HSE run on CsPdO6I (#149), neutral interstitial Cs, cell size N_atoms = 27 (remark: doubtful: a hybrid seldom loses a moment, so this one has probably kept a false state from its start) finished: calculated largest energy gap near the Fermi level = 3.069 eV, calculated energy gap between occupied and unoccupied states = 0.000 eV, total magnetic moment per cell = 0.000 μB, maximum atom-resolved spin moment = 0.000 μB
HSE run on RaCoO6At (P312), (11-20) surface, 5.2 Å film finished: valence band maximum below the vacuum level = 6.89 eV
GGA-PBEsol run on La4Zn2In (#166), neutral La-on-Zn antisite defect, cell size N_atoms = 28 finished: average displacement of first-nearest-neighbor atoms away from the defect site = 0.093 angstrom, largest atomic shift in the host crystal = 0.310 angstrom
PET-OMAD-S (machine-learned potential) run on MgLa3Pt2AuIn2 (Amm2), (010) surface, 13.2 Å film finished: γ_surf = 0.98 J/m²
r²SCAN run on (100)-oriented Ga5NPAs3 surface (#44), 7.6 Å thick film finished: E_vac − E_CBM = 4.51 eV
GGA-PBEsol run on (10-10)-oriented La2Pd6Zn surface (#164), 9.9 Å thick film (remark: doubtful) finished: work function φ = 3.37 eV
r²SCAN run on Cd2Al7GeAs8S2 (#8), dopants on mutually distant sites finished: calculated largest energy gap near the Fermi level = 0.932 eV, calculated energy gap between occupied and unoccupied states = 0.000 eV
rVV10 run on TaMoS3Se (#26) finished: density of states within about 0.4 eV of the Fermi energy = 0.500 states/eV per atom
PET-OMat-S (machine-learned potential) run on ZrCo3Si2 (#12), neutral Zr-on-Co antisite defect (site 1 of 5), 36-site supercell, all Δμ = 0 relative to the elemental phases finished: energy of formation = 1.90 eV
GGA-PBEsol run on (100)-oriented ordered In0.4Ga0.6As0.2Sb0.8 surface (#44), 4.4 Å thick film finished: E_vac − E_CBM = 4.00 eV
PET-OMat-S (machine-learned potential) run on HfNi2Si2 (I4/mmm), Cu substituting for Si, 1 in 10 finished: energy of substitution = 1.70 eV
r²SCAN run on Ni3N (P6322), (11-20) surface, 4.5 Å film finished: γ_surf = 2.03 J/m²
HISS run on (11-20)-oriented ScVO3 surface (#148), 7.7 Å thick film finished: maximum atom-resolved spin moment = 1.725 μB
r2SCAN+SOC run on CaIn2SnTe4 (#10), neutral interstitial Ca, 32-site supercell, all Δμ = 0 relative to the elemental phases (remark: doubtful: it includes the strain energy of another functional's geometry) finished: energy of formation = -1.45 eV
PBEsol+SOC run on LiNbO3-type MgTiO3 (#161), Cd atom occupying a Ti lattice site, 1 of 8 replaced finished: total magnetic moment per cell = 1.998 μB, maximum atom-resolved spin moment = 0.266 μB, maximum magnitude of the site-projected orbital moment = 0.017 μB
OFR2 run on (110)-oriented Ta2SnO6 surface (#12), 14.1 Å thick film (remark: doubtful: it includes the strain energy of another functional's geometry) finished: γ_surf = 0.57 J/m²